crystal, space group, case, functional, result, measured
LiAuGe, P63/mmc, -, isotropic Eliashberg theory in PBEsol, isotropic Eliashberg Tc 2.5 K, -
hexagonal Ta3CeS6, P-62m, -, DFT-r2SCAN, formation energy from the elements -1.56 eV atom⁻¹, -
monoclinic ZnGeAsP, Cc, -, DFT-r2SCAN, G-modulus 49 GPa; Young's modulus E 122 GPa, -
trigonal BeScB2, P-3m1, spin-orbit: if heavy, isotropic Eliashberg theory in r2SCAN, Tc from the isotropic Eliashberg equations using r2SCAN with any SOC correction applied 4.0 K, -
K2GeH2, P21/m, (100) surface, DFT-r2SCAN, valence band maximum below the vacuum level 2.34 eV, -
triclinic Nb2Ti3Cu2O12, P-1, without spin polarization, DFT-HSE06, computed min. direct gap 1.73 eV; ρ 4.64 g/cm^3, -
monoclinic Lu3O4F, C2/c, -, DFT-HSE06, computed electronic band gap 3.84 eV, -
tetragonal Ag3CuMg4Sb4, I-4c2, -, r2SCAN+rVV10, magnetic moment per atom 0.00 μ_B/atom, -
rhombohedral VNaO3, R3c, -, DFT-r2SCAN, εs 16.4, "VNaO3 (C2/c): static permittivity 17 (single crystal, along c)"
rhombohedral V2B2C, R-3m, -, DFT-PBEsol, magnetic moment per atom 0.00 μ_B/atom, -
tetragonal AlGaCdSiAs4, P-42_1m, -, r2SCANh, volume 23.2 Å^3/atom, -
Fe2WO6, P42/mnm, -, r2SCAN+U, largest site-resolved magnetic moment 3.99 μB; magnetisation μ0M 0.00 T; energy gain of the FM state over the most stable alternative spin configuration -96 meV per magnetic atom, -